DFT results

Formula  Symmetry  System  Method  Remark  Result
cubic YInF6  Fm-3m  fluorine monovacancy (V_{F})  DD-RSH-CAM  -  transition level ε(+/0) measured from the VBM 9.43 eV; transition level ε(+/0) measured down from the CBM 3.85 eV; transition level ε(0/-) measured from the VBM 10.13 eV; transition level ε(0/-) measured down from the CBM 3.15 eV
monoclinic zirconium(IV) oxide  P2_1/c  silicon replacing zirconium (Si_{Zr})  r²SCAN with HSE06 band edges  further charges may be stable  transition level ε(4+/3+) measured from the VBM 0.62 eV; transition level ε(4+/3+) measured down from the CBM 4.59 eV; transition level ε(3+/2+) measured from the VBM 0.63 eV; transition level ε(3+/2+) measured down from the CBM 4.58 eV; transition level ε(2+/0) measured from the VBM 1.08 eV; transition level ε(2+/0) measured down from the CBM 4.12 eV